Crystal & Symmetry & Theory & Average volume per atom [Å3/atom] \\
\hline
rhombohedral ordered Mg$_{0.6}$Zn$_{0.4}$O & No. 166 & MS0 & 9.5 \\